Simulation summary

Crystal; Symmetry; Case; Functional; Remark; Result
ZnMg3O4; #166; -1.6% [1-100] uniaxial strain; DFT (r2SCAN); -; volume 9.3 Å³ per atom
AlGaBAs3; #156; -3% (0001) biaxial strain; SOGGA11; -; "energy relative to the unstrained cell 19.72 meV/atom; mean in-plane stress, positive in tension -5.244 GPa"
InAl2As3; Pmn21; -; DFT-PBEsol; doubtful; static permittivity 13.5
CGeSi4; #156; -; GFN1-xTB (tight binding); -; volume 18.8 Å³ per atom